First-principles data

Nb2N [P-31m], added Ge atom, having taken the site of one N, which it pushed off; DFT-r2SCAN; Bader charge on Ge: -1.21 e; Ge magnetic moment: 0 μ_B; trace of the relaxation volume tensor: 19.1 Å^3; shortest Ge-Nb interatomic distance: 2.38 Å; shortest Ge-N interatomic distance: 2.76 Å
bilayer MoSSe with the S–S interface (Se–Mo–S/S–Mo–Se) and AbA BcB stacking, under a vertical pressure of 4 GPa, sites lettered from the bottom, anions in capitals; rev-vdW-DF2 with spin-orbit coupling (remark: not checked against measurements); valence band maximum at the Γ point with respect to the top-surface vacuum level: -4.599 eV; fraction of the VBM probability density in layer 1 from the bottom: 46 %; fraction of the VBM probability density in layer 2 from the bottom: 54 %; vacuum-aligned CBM at K (top-side vacuum reference): -4.023 eV; share of the CBM partial charge density in layer 1 from the bottom: 100 %; share of the CBM partial charge density in layer 2 from the bottom: 0.00 %
acid dissociation equilibrium [Ce(HO2)(H2O)7]³⁺ ⇌ [Ce(O2)(H2O)7]²⁺ + H⁺ in water, ligand, in any protonation state: peroxide; ωB97M-V/SMD//B3LYP-D4 with no outer waters and a literature proton hydration energy (remark: this method missed its lab check; the method's mean absolute error on like measurements is 4.1 log units); acid dissociation constant (pKa) at 25 °C: -6.8; ΔrG° at 25 °C: -38.9 kJ/mol
amorphous InGaZnO4, O atom (bonded to 2 In, 1 Ga and 1 Zn; 3.46 Å from the defect) at an O vacancy (charge +2; the missing O was bonded to 1 In, 1 Ga and 2 Zn; nearest metals Zn at 1.9 Å, Ga at 2.0 Å, Zn at 2.4 Å, In at 2.5 Å and Ga at 3.2 Å); HSE06 on r2SCAN geometries (remark: such values missed their lab check; a learned potential made the glass); ¹⁷O quadrupole coupling constant (C_Q): -1.47 MHz
Y adatom on a free-standing InSe monolayer containing a single top-layer Se vacancy; rev-vdW-DF2 on r2SCAN+rVV10 geometries (remark: not checked against measurements; may not be converged; a trap on the path costs more to leave; from below, a trap on the path costs more to leave); penetration barrier from above, relative to the landing site: 0.70 eV; out-of-plane diffusion barrier across the sheet from the bottom side, from the landing site: 0.61 eV
α-Al2O3, aluminum-site molybdenum (Mo_Al), net spin 1 μB at charge +2 and 2 μB at charge +1; HISS (remark: from an extrapolated curve; such barriers missed their lab check, and real ones can be far lower); classical hole capture barrier at charge +1 from the configuration coordinate diagram: 0.39 eV
bare (111) surface of cubic bixbyite Y2O3, C atom (in C5HF6O2; bonded to H and 2 C) of reacted hexafluoroacetylacetone (enol) (split into C5HF6O2 (on Y) and H (on O)), coverage 0.52 per nm²; HSE06 ΔSCF on r2SCAN+rVV10 geometries (remark: its lab check passed, but had no case like this; other products may be lower; less sure, as electrons probably drifted into a level that the hole pulls down); C 1s core-level binding energy (CLBE, from the surface's pre-adsorption vacuum level, aligned to one measured peak): 290.44 eV
amorphous In-Zn oxide (In:Zn = 1:5), O atom (bonded to 1 In and 3 Zn at 1.93 to 2.13 Å), defect-free, quenched sample 5; r2SCAN with semicore states (remark: such values missed their lab check; a learned potential made the glass); ¹⁷O quadrupole coupling constant (C_Q): -0.78 MHz
W5Si3 [I4/mcm], tungsten self-interstitial (W_i); DFT-PBEsol (remark: the same calculation in r2SCAN missed its lab check on diffusion in compounds; its lowest form is W on Si's site plus Si interstitial; a lower path may exist; the path runs obliquely to this direction); migration barrier perpendicular to the c axis: 1.93 eV; basal-plane diffusion activation energy Q, E_f + Em, stoichiometric composition at 300 °C: 7.06 eV; migration energy in the basal plane, referenced to the lowest-energy metastable state on the migration path: 1.77 eV; Esp − E_unrec (⊥ c), saddle point minus unreconstructed defect: 1.15 eV
SiFI2(ads) on Ti5Si3(0001) with Si/Ti termination; RPBE//rev-vdW-DF2 (remark: the same calculation in rev-vdW-DF2 missed its lab check; the program warned about an electronic state); formation energy relative to HF(g), SiH4(g), HI(g) and H2(g): -3.92 eV
w-InN, indium-site tantalum (Ta_In), charge +2; DFT-r2SCAN; Ta–N interatomic distance (4 closest N neighbours): 1.97 Å; spring constant along the Ta–N axis for each of the 4 nearest N atoms: 15.7 eV/Å²
clean Si(111)(2×2) with adatoms, band of the Si-B stretch of BH2 bonded to Si (one mode per cell) at the reacting site after the step BH3(g) → BH2* + H* (at an adatom and the nearest rest atom (bare Si and bare Si)), 1.5 nm² cell; rev-vdW-DF2 (remark: the product may have lower forms); harmonic frequency ω: 641 cm-1
reaction MoO2Br2* + Zn* → MoO2Br* + ZnBr* on Mo(110) precovered with 14.3 Zn per nm², 1.12 nm² cell; rev-vdW-DF2 (remark: this method missed its lab check on clean surfaces' barriers; the top lies below the separated reactants or products); Ea relative to separately adsorbed reactants: -0.06 eV
reaction Ru(EtCp)2* → Ru(EtCp)* + (EtCp)* on Al-terminated RuAl(100) precovered with 6.2 CH3 per nm², 1.61 nm² cell; RPBE//rev-vdW-DF2 (remark: only an estimate, as no saddle converged; the reactant is unbound in this method, so this means little); Ea from the adsorbed reactant: 3.02 eV
ordered Mg0.5Zn0.5O [Pmc21], oxygen-site boron (B_O), an ordered alloy, on the 2a site with 2 Mg + 2 Zn neighbours at a mean 1.98 Å; DD-RSH-CAM; nearest-neighbor B-O distance (charge state +5): 1.38 Å; off-center displacement of B (charge state +5): 2.12 Å; nearest-neighbor B-O distance (charge state +3): 1.37 Å; off-center displacement of B (charge state +3): 2.63 Å; nearest-neighbor B-O distance (charge state +1): 1.35 Å; off-center displacement of B (charge state +1): 2.43 Å
Ga-Zn-O in the amorphous phase (Ga:Zn at. ratio 5:1), O atom (of a hydroxyl; neighbours Ga at 1.90 Å (which has 4 O), Ga at 1.90 Å (4 O); H at 0.969 Å; 0.97 Å from the defect) at interstitial H (charge +1; as a hydroxyl; nearest metals Ga at 2.5 Å, Ga at 2.5 Å, Ga at 2.8 Å, Zn at 3.1 Å and Zn at 3.3 Å), 1 eV broadening, energy scale calibrated to ZnO's measured peak; r2SCAN with a full core hole (remark: not checked against measurements; a learned potential made the glass); O K-edge XAS peak cross-section (1st of 2 peaks): 1.88 Mb; O K-edge XAS intensity at the top of peak 2 of 2 (as a cross section): 1.08 Mb
reaction Rh(CH2CHCH2)* → Rh* + CH2CHCH2* on Al/Rh-terminated RhAl(110) precovered with 3.0 I per nm², 1.01 nm² cell; RPBE//rev-vdW-DF2 (remark: DFT didn't follow the whole path); Ea from the adsorbed reactant: 1.36 eV; reverse Ea relative to isolated adsorbed products: 1.09 eV; transition-state destabilization relative to the clean surface, both energies referenced to the gas (positive = less stable): -0.07 eV
C54-TiSi2(111) surface step SiH3Cl(a) → SiH3(a) + Cl(a) (Si-terminated, 3.7 N(CH3)2/nm² preadsorbed), 1.36 nm² cell; rev-vdW-DF2 (remark: this method missed its lab check on clean surfaces' barriers; an adsorbed state may be short-lived; it may split as it lands; the layer rearranges into a higher form than its reference, and a lower one may exist); Ea from the adsorbed reactant: 0.76 eV
aqueous cleavage of the Si-O bond of Si(OSi(OH)3)F2-OSi(OH)3 (a cluster model of SiO2) by water (helped by H3PO4), 3 further explicit waters, etchant at 1 mol/L, associative path; ωB97M-V/SMD//B3LYP-D4 (remark: this method missed its lab check; the change with temperature is unreliable); effective activation Gibbs energy at 80 °C (maximum rise above the lowest preceding minimum, reactants included): 66.2 kJ/mol; base-10 logarithm of the per-bond Eyring rate in s⁻¹ at 80 °C and an etchant concentration of 1 mol L⁻¹: 3.1; effective activation Gibbs energy at 160 °C (maximum rise above the lowest preceding minimum, reactants included): 86.2 kJ/mol; base-10 logarithm of the per-bond Eyring rate in s⁻¹ at 160 °C and an etchant concentration of 1 mol L⁻¹: 2.6
VSi2 [P6222], substrate-free layer, 1.07 nm thick, parallel to the (10-11) plane, 23 atomic layers, both faces Si-terminated and cut 0.60 Å above the next Si layer, 300 K, current along [1-210]; RPBE on rescaled r2SCAN geometries (remark: not checked against measurements; functionals differ widely on its moments); Sharvin conductance per unit width: 3.58 G₀/nm; area-normalized ballistic conductance: 0.255 ×10¹⁵ S/m²; ballistic G/A as a fraction of the bulk value: 0.612; bulk-normalized conductivity (CRTA, same τ as bulk): 0.363
bixbyite In2O3 [Ia-3], Hf on In's site next to Zn on In's site, charge +1, spin 1/2, on the In site with 6 O at a mean 2.19 Å and the In site with 6 O at a mean 2.19 Å, about C1 symmetry, nucleus: Zn with 6 O at 2.06 to 2.31 Å, part of the defect, 2.08 Å from the atom with the most spin; PBEsol on HSE06 geometries (remark: a lower, rearranged state exists; the isotropic part lacks core polarization); isotropic hyperfine coupling constant of ⁶⁷Zn: -34.2 MHz; Zn-67 anisotropic HFCC A_dip (A∥ = A_iso + 2A_dip): -7.52 MHz
beta-Si3N4 [P63/m], interstitial Ir, charge +2, spin 1/2, about Ci symmetry, nucleus: N with 3 Si at 1.75 to 1.76 Å and 1 Ir at 2.53 Å, 2.53 Å from the atom with the most spin, mean of 2 alike; r2SCAN on HSE06 geometries; ¹⁴N nuclear quadrupole coupling constant: -1.17 MHz; spin density integrated over the atom's Voronoi cell: 0.125 electrons
(01-12) surface of InF3, ligand transfer F* + Ga(CH3)3 → CH3* + GaF(CH3)2, which hands CH3 to a top In atom (originally bonded to 6 F), 1.17 nm² cell; ωB97M-V//r2SCAN+rVV10 (remark: not checked against measurements); energy of the deepest well located, relative to the separated reactants: -1.89 eV; ΔEr from the lowest-energy bound state found to the separated products: 2.17 eV
amorphous Ga-Zn oxide (Ga:Zn = 2:1), O atom (neighbours Ga at 1.84 Å (which has 5 O), Zn at 1.90 Å (4 O), Zn at 1.93 Å (3 O)), defect-free, quenched sample 8, 1 eV broadening, energy scale calibrated to ZnO's measured peak; r2SCAN with half a core hole (remark: such values missed their lab check; a learned potential made the glass); leading-edge position of the O K-edge XAS at σ_abs = 0.25 Mb: 532.00 eV; O K-edge XAS centroid (528–548 eV): 539.21 eV; position of the 1st of 2 absorption peaks at the O K edge: 537.4 eV; O K-edge absorption peak energy (2nd of 2 peaks): 546.9 eV
anatase TiO2 with 2 In for Ti and 1 W for Ti in 16 formula units, lowest arrangement found, stress-free, space group C2; r2SCAN+rVV10 (remark: not checked against measurements); avg. bond distance for Ti: 1.948 Å; shortest Ti–ligand distance: 1.859 Å; effective number of nearest neighbors around Ti: 5.8; maximum displacement d_max of Ti from its ideal site: 0.15 Å; avg. bond distance for In: 2.104 Å; shortest In–ligand distance: 2.062 Å
reaction Hf(CH3O)(MeCp)2(CH3)* + H* → Hf(CH3O)(MeCp)2* + CH4* on Si-terminated HfSi(210) (axes b < c < a); harmonic transition-state theory on rev-vdW-DF2 (remark: this method missed its lab check on barriers); log₁₀(k1/s⁻¹), forward step, per site with θ = 1 for each adsorbed reactant, T = 200 °C: -4.6; log₁₀(k1/s⁻¹), forward step, per site with θ = 1 for each adsorbed reactant, T = 300 °C: -1.2; log₁₀(k1/s⁻¹), forward step, per site with θ = 1 for each adsorbed reactant, T = 400 °C: 1.1; log₁₀(k_−1/s⁻¹), reverse step, per site with θ = 1 for each reacting adsorbate, T = 300 °C: -9.9
O-vacancy defect near the interface of an amorphous HfO2 film on amorphous SiO2 (model #2), 1.0 Å into the amorphous HfO2 from interface 1; TASK (remark: one site in one model; the same calculation in HSE06 missed its lab check); (+1/0) charge transition level above the a-HfO2 VBM: 3.52 eV
sublimation 1/2 Al2(CH2SiMe3)4(dmae)2(s) → AlC12H32NOSi2(g) (CH2SiMe3 has SMILES C[Si](C)(C)[CH2-]), molecular crystal, space group C2/c, 2 formula units per primitive cell, hypothetical packing copied from the In analogue; rev-vdW-DF2 (remark: this method missed its lab check on differences between like compounds; this functional's sublimation energies depend on the pseudopotentials); ΔE_sub (static, no vibrations): 148.9 kJ/mol; sublimation enthalpy at 298 K, estimated as the static lattice energy magnitude minus 2RT: 143.9 kJ/mol
freestanding (111)-oriented monoclinic ZrO2 (P21/c) thin film with a thickness of 6 cation layers, bare, doped with 2 N for O and 1 O vacancy per 49 Å² cell, dopants in the second cation layer; LDA on r2SCAN+rVV10 geometries (remark: the same calculation in r2SCAN+rVV10 missed its lab check; includes a lasting rearrangement of the host; includes a move of the O vacancy to the surface); segregation energy relative to the middle of the film (negative if favorable): -0.359 eV per N
α-cristobalite SiO2(101) with 4.9 single silanols per nm², reaction O-GaEt2* + OH → O-GaEt(CH2CH2)* + H2O (hydrogen abstraction by a radical; following O-H* + GaEt3 → O-GaEt2* + C2H6; the grafted Ga is bonded to one O and one OH of the surface), 1.63 nm² cell; HSE06-D3(BJ)//r2SCAN+rVV10 (remark: not checked against measurements); ΔE from infinitely separated reactants to infinitely separated products: -0.94 eV; energy of the adsorbed products relative to the separated reactants, prior to desorption: -1.49 eV; desorption energy E_des of the gaseous product: 0.55 eV
wurtzite AlN, nitrogen-site antimony (Sb_N), net spin 0 μB at charge +4 and 1 μB at charge +3, in a metastable form at charge +3; DD-r2SCAN (remark: one charge is never the lowest (negative U); the spin is unsure; a lower electronic state was found; an unsure charge correction; such values missed their lab check); photon energy of vertical emission on electron capture at charge +4, if radiative: 4.21 eV; vertical optical transition energy for hole ionization at q = +4: 2.43 eV
GaN [P63mc], ordered substitutional alloy with Al occupying 1/4 of the Ga sites, wurtzite structure, neutral Ga3AlN4 cell of symmetry P3m1, Al fills whole (0001) planes; DFT-r2SCAN (remark: good to about 1 Å³); (V_alloy − V_host) per Al atom: -2.0 Å^3